Compound	Symmetry	System	Functional	Remark	Mo 3d BE shift vs. pristine crystal [eV]
molybdenite (MoS$_2$)	P6$_3$/mmc	Ti$_\text{Mo}$, 2H polytype, at the measured lattice, charge -2, atom: Mo with 6 S at 2.39 to 2.41 Å, 3.2 Å from the defect	PBEsol ΔSCF on r2SCAN geometries	such values missed their lab check, which had only other elements	-0.93